DFT results

crystal  case  method  remark  result
nitrogen substituting for oxygen near the interface of amorphous HfO2 on amorphous InGa3Zn2O8  distance to interface 1 = 1.1 Å, in a-HfO2, Hf coordination number 3  r2SCAN  one site in one model; includes a wider rearrangement of the stack; not converged with the cell's size; the same calculation in HSE06 missed its lab check  (+5/+4) charge transition level above the VBM of amorphous InGa3Zn2O8 1.26 eV; (+4/-1) charge transition level above the VBM of amorphous InGa3Zn2O8 1.55 eV
N on O's site near the interface of amorphous Al2O3 on amorphous InGa3Zn2O8  0.2 Å into the amorphous InGa3Zn2O8 from interface 1, at a site bonded to 1 Al + 1 Ga + 1 Zn  HISS  one site in one model; a nearby site is lower; a lower state of another sort isn't counted; includes a wider rearrangement of the stack; not converged with the cell's size; the same calculation in HSE06 missed its lab check  (+4/+3) charge transition level above the VBM of amorphous InGa3Zn2O8 1.86 eV; (+3/+2) charge transition level above the VBM of amorphous InGa3Zn2O8 2.27 eV